Relaxed structures from a DFT study of these cases:
- cleavage on the (100) plane of Cu3Sn (Pmmn); D0a structure, axes b < c < a
- the (100) surface of Cu3Sn (Pmmn); D0a structure, axes b < c < a

They can include metastable forms, forms that only their symmetry keeps from distorting, and reference structures, such as a clean host or a free molecule. Many lattices were held, and may come from another functional. Learned potentials proposed many of the starting structures, and made any amorphous part.

A slab (18 Cu and 6 Sn atoms), relaxed in r2SCAN with the first 6 atoms held:
24
Lattice="4.2846 0 0 0 4.7811 0 0 0 28.9" pbc="T T F"
Sn 0 1.635 13.072
Cu 2.142 3.351 13.072
Cu 0 4.04 14.423
Cu 2.142 0.742 14.456
Cu 0 1.43 15.807
Sn 2.142 3.146 15.807
Cu 0 3.571 6.614
Sn 0 1.176 7.319
Cu 2.142 2.859 7.786
Cu 2.142 0.535 8.94
Cu 0 3.851 9.067
Cu 0 1.353 10.174
Sn 2.142 3.029 10.409
Cu 2.142 0.695 11.686
Cu 0 4.057 11.756
Cu 2.142 0.724 17.124
Cu 0 4.086 17.193
Sn 0 1.752 18.47
Cu 2.142 3.428 18.706
Cu 2.142 0.93 19.812
Cu 0 4.246 19.939
Cu 0 1.922 21.093
Sn 2.142 3.605 21.56
Cu 2.142 1.211 22.266

A slab (18 Cu and 6 Sn atoms), relaxed in r2SCAN with the first 8 atoms held:
24
Lattice="4.2846 0 0 0 4.7811 0 0 0 30.3" pbc="T T F"
Cu 0 1.43 13.072
Sn 2.142 3.146 13.072
Cu 2.142 0.742 14.423
Cu 0 4.04 14.456
Sn 0 1.635 15.807
Cu 2.142 3.351 15.807
Cu 2.142 0.742 17.192
Cu 0 4.04 17.158
Cu 0 1.693 7.815
Cu 2.142 3.057 7.948
Cu 2.142 0.707 8.801
Cu 0 4.065 8.835
Cu 2.142 3.423 10.336
Sn 0 1.662 10.35
Cu 2.142 0.749 11.723
Cu 0 4.068 11.659
Cu 0 1.47 18.538
Sn 2.142 3.144 18.565
Cu 0 4.11 19.829
Cu 2.142 0.719 19.939
Sn 0 1.789 21.248
Cu 2.142 3.341 21.453
Cu 0 4.217 22.336
Sn 2.142 0.818 23.2

A slab (18 Cu and 6 Sn atoms), relaxed in r2SCAN with the first 8 atoms held:
24
Lattice="4.2846 0 0 0 4.7811 0 0 0 30.3" pbc="T T F"
Cu 0 1.43 13.072
Sn 2.142 3.146 13.072
Cu 2.142 0.742 14.423
Cu 0 4.04 14.456
Sn 0 1.635 15.807
Cu 2.142 3.351 15.807
Cu 2.142 0.742 17.192
Cu 0 4.04 17.158
Cu 0 1.597 7.804
Cu 2.142 2.957 7.968
Cu 2.142 0.608 8.763
Cu 0 3.985 8.853
Sn 0 1.63 10.339
Cu 2.142 3.394 10.345
Cu 0 4.055 11.649
Cu 2.142 0.745 11.735
Sn 2.142 3.112 18.539
Cu 0 1.411 18.583
Cu 2.142 0.656 19.821
Cu 0 3.974 19.963
Sn 0 1.562 21.339
Cu 2.142 3.098 21.323
Cu 2.142 0.51 22.343
Sn 0 3.907 23.242

A slab (18 Cu and 6 Sn atoms), relaxed in r2SCAN with the first 8 atoms held:
24
Lattice="4.2846 0 0 0 4.7811 0 0 0 27.6" pbc="T T F"
Cu 2.142 0.742 11.721
Cu 0 4.04 11.755
Sn 0 1.635 13.106
Cu 2.142 3.351 13.106
Cu 2.142 0.742 14.49
Cu 0 4.04 14.456
Cu 0 1.43 15.841
Sn 2.142 3.146 15.841
Cu 2.135 0.486 6.523
Cu 4.281 3.98 6.542
Sn 4.278 1.576 7.454
Cu 2.137 3.132 7.641
Cu 2.137 0.671 9.062
Cu 4.283 3.987 9.082
Cu 0 1.432 10.282
Sn 2.142 3.1 10.386
Cu 2.144 0.717 17.175
Cu 0.005 4.051 17.23
Sn 0.004 1.671 18.555
Cu 2.146 3.343 18.618
Cu 2.152 0.74 20.001
Cu 0.007 4.092 19.958
Cu 0.006 1.652 21.124
Sn 2.149 3.195 21.41

A slab (36 Cu and 12 Sn atoms), relaxed in r2SCAN with the first 16 atoms held:
48
Lattice="4.2846 0 0 0 9.5623 0 0 0 27.6" pbc="T T F"
Cu 2.142 0.742 11.721
Cu 2.142 5.523 11.721
Cu 0 4.04 11.755
Cu 0 8.821 11.755
Sn 0 1.635 13.106
Cu 2.142 3.351 13.106
Sn 0 6.416 13.106
Cu 2.142 8.132 13.106
Cu 2.142 0.742 14.49
Cu 0 4.04 14.456
Cu 2.142 5.523 14.49
Cu 0 8.821 14.456
Cu 0 1.43 15.841
Sn 2.142 3.146 15.841
Cu 0 6.211 15.841
Sn 2.142 7.927 15.841
Cu 2.142 0.472 6.521
Cu 2.142 5.253 6.521
Cu 0 3.966 6.568
Cu 0 8.747 6.568
Sn 0 1.565 7.449
Sn 0 6.346 7.449
Cu 2.142 3.127 7.674
Cu 2.142 7.908 7.674
Cu 2.142 0.681 9.052
Cu 0 4.004 9.108
Cu 2.142 5.462 9.052
Cu 0 8.785 9.108
Cu 0 1.448 10.271
Cu 0 6.229 10.271
Sn 2.142 3.116 10.391
Sn 2.142 7.897 10.391
Cu 2.142 0.729 17.162
Cu 0 4.051 17.224
Cu 2.142 5.51 17.162
Cu 0 8.832 17.224
Sn 0 1.665 18.563
Cu 2.142 3.356 18.615
Sn 0 6.446 18.563
Cu 2.142 8.137 18.615
Cu 2.142 0.725 20.022
Cu 0 4.083 19.962
Cu 2.142 5.506 20.022
Cu 0 8.864 19.962
Cu 0 1.641 21.128
Cu 0 6.422 21.128
Sn 2.142 3.179 21.407
Sn 2.142 7.96 21.407

A slab (36 Cu and 12 Sn atoms), relaxed in r2SCAN with the first 12 atoms held:
48
Lattice="4.2846 0 0 0 9.5623 0 0 0 28.9" pbc="T T F"
Cu 4.284 1.43 13.106
Sn 2.141 3.146 13.106
Cu 4.284 6.211 13.106
Sn 2.141 7.927 13.106
Cu 2.141 0.742 14.456
Cu 4.284 4.04 14.49
Cu 2.141 5.523 14.456
Cu 4.284 8.821 14.49
Sn 4.284 1.635 15.841
Cu 2.141 3.351 15.841
Sn 4.284 6.417 15.841
Cu 2.141 8.132 15.841
Cu 4.284 4.327 6.689
Cu 2.141 5.628 6.677
Sn 2.141 3.12 7.42
Sn 2.141 8.121 7.49
Cu 4.284 6.502 7.723
Cu 4.284 1.687 7.805
Cu 2.141 0.81 8.921
Cu 4.284 8.899 8.929
Cu 2.141 5.54 9.146
Cu 4.284 4.114 9.164
Cu 2.141 3.308 10.285
Cu 2.141 8.193 10.305
Sn 4.284 1.615 10.416
Sn 4.284 6.529 10.389
Cu 4.284 4.047 11.733
Cu 2.141 0.741 11.779
Cu 2.141 5.496 11.785
Cu 4.284 8.832 11.769
Cu 2.141 0.734 17.213
Cu 4.284 4.04 17.167
Cu 2.141 5.512 17.178
Cu 4.284 8.847 17.162
Sn 2.141 3.167 18.53
Cu 4.284 6.151 18.641
Sn 2.141 7.815 18.557
Cu 4.284 1.474 18.662
Cu 2.141 0.668 19.783
Cu 4.284 8.803 19.801
Cu 4.284 3.971 20.025
Cu 2.141 5.445 20.018
Cu 2.141 3.094 21.141
Cu 2.141 7.842 21.224
Sn 4.284 1.662 21.526
Sn 4.284 6.223 21.456
Cu 2.141 0.454 22.258
Cu 4.284 8.716 22.27

A slab (36 Cu and 12 Sn atoms), relaxed in r2SCAN with the first 12 atoms held:
48
Lattice="4.2846 0 0 0 9.5623 0 0 0 28.9" pbc="T T F"
Cu 2.142 0.742 13.072
Cu 4.284 4.04 13.105
Cu 2.142 5.523 13.072
Cu 4.284 8.821 13.105
Sn 4.284 1.635 14.456
Cu 2.142 3.351 14.456
Sn 4.284 6.416 14.456
Cu 2.142 8.132 14.456
Cu 2.142 0.742 15.841
Cu 4.284 4.04 15.807
Cu 2.142 5.523 15.841
Cu 4.284 8.821 15.807
Sn 2.142 3.015 6.256
Cu 4.284 1.51 6.529
Cu 4.284 3.931 7.645
Cu 2.142 0.659 7.684
Cu 2.142 5.288 7.75
Cu 4.284 8.886 7.85
Sn 4.284 6.385 8.729
Cu 2.142 7.997 8.916
Sn 4.284 1.626 9.09
Cu 2.142 3.221 9.067
Cu 2.142 5.529 10.327
Cu 2.142 0.623 10.404
Cu 4.284 4.092 10.361
Cu 4.284 8.73 10.413
Cu 4.284 6.241 11.616
Cu 4.284 1.398 11.735
Sn 2.142 3.141 11.74
Sn 2.142 7.879 11.741
Sn 2.142 3.098 17.171
Cu 4.284 6.179 17.177
Sn 2.142 7.922 17.173
Cu 4.284 1.46 17.296
Cu 4.284 3.949 18.499
Cu 2.142 5.404 18.508
Cu 2.142 0.748 18.586
Cu 4.284 8.873 18.551
Sn 4.284 6.407 19.822
Cu 2.142 8.003 19.845
Cu 2.142 3.216 19.996
Sn 4.284 1.603 20.183
Cu 4.284 4.105 21.062
Cu 2.142 0.507 21.162
Cu 2.142 5.441 21.228
Cu 4.284 8.712 21.267
Cu 4.284 6.291 22.383
Sn 2.142 7.796 22.656
